Task: estimate the HSE06 result for Rb2AgTlI4 (No. 10) (remark: without LO-TO splitting).
Answer: highest phonon wavenumber at q = 0 (without LO–TO splitting) 125 cm⁻¹

Q: What does HSE06+D3 give for SrCaCdI6 (No. 149)?
A: The calculated bandgap is 3.6 eV.

Task: estimate the r2SCAN result for MoTi4C5 (No. 87).
Answer: crystal density 5.708 g/cm^3, nearest-neighbor distance averaged over all atoms 2.142 Å, lattice constant a 6.843 Å, lattice constant c 4.317 Å and mean distance d_avg of the 6 nearest atoms from the Mo site 2.170 Å

Q: What does PBEsol give for WZrTi2N4 (No. 25)?
A: The volume per atom is 10 Å^3/atom.

Task: estimate the r2SCAN result for Ti6PdIn (No. 200).
Answer: formation energy -0.3 eV atom⁻¹

Q: What does PET-MAD-S 1.6 (machine-learned potential) give for Ca2AuZn3 (No. 166)?
A: The C44 is 30.14 GPa, the Poisson's ratio (Voigt–Reuss–Hill average) is 0.290, the longitudinal sound velocity v_l (polycrystalline) is 3.833 km s⁻¹, the speed of sound (shear waves, polycrystal) is 2.086 km s⁻¹ and the Debye temperature Θ_D from the average sound velocity is 255.8 K.

Q: What does PBEsol give for RhCo5 (P4/mmm)?
A: The speed of sound (shear waves, polycrystal) is 3.363 km s⁻¹ and the Debye temperature Θ_D from the average sound velocity is 501.7 K.

Task: estimate the r2SCAN result for CdHg2Zn2Se5 (No. 119) (biaxially strained by +2% in the (001) plane).
Answer: relative change in the (001) interplanar spacing -2.721 %